DFT results

formula & symmetry & case & theory & remark & isotropic ²⁷Al hyperfine coupling a [MHz] & axial ²⁷Al hyperfine coupling b (A∥ = a + 2b) [MHz] \\
\hline
wurtzite AlN & - & S_N–Zr_Al center, charge +1, spin 1/2, about Cs symmetry, nucleus: Al with 3 N at 1.85 to 1.86 Å and 1 S at 2.20 Å, 3.75 Å from the atom with the most spin, mean of 2 alike & HSE06 & the isotropic part lacks core polarization & 6.70 & 0.90 \\
α-Al2O3 & R-3c & Nb on Al's site, charge 0, spin 1, about C3 symmetry, nucleus: Al with 6 O at 1.82 to 1.99 Å, 3.24 Å from the atom with the most spin, mean of 3 alike & DD-PBE0 on HSE06 geometries & the isotropic part lacks core polarization & 7.47 & 0.67 \\